Calculated properties

compound & symmetry & system & theory & result \\
\hline
boron monophosphide & Fmm2, #42 & ultrathin sheet, 3 monolayers & rev-vdW-DF2 & mean nearest-neighbour (NN) spacing 1.855 angstrom; thickness t measured between outermost atomic centres 7.228 angstrom; average interlayer spacing 3.608 angstrom \\
HfTaNbC$_3$(1 1 0) surface & I4mm, #107 & film thickness 9.0 Å & r2SCAN & mean nearest-neighbour (NN) spacing 2.163 angstrom; separation of the film's two opposite outermost atomic planes 6.874 angstrom; shortest interatomic distance 2.047 angstrom \\
Co$_2$GeS$_2$Se(0 0 1) surface & P2$_1$, #4 & film thickness 5.5 Å & PBEsol & mean nearest-neighbour (NN) spacing 2.189 angstrom; separation of the film's two opposite outermost atomic planes 3.988 angstrom; shortest interatomic distance 2.116 angstrom \\
zinc-blende hafnium monocarbide(1 1 0) surface & - & film thickness 3.5 Å & PBEsol & mean nearest-neighbour (NN) spacing 2.052 angstrom; separation of the film's two opposite outermost atomic planes 1.590 angstrom; shortest interatomic distance 2.052 angstrom \\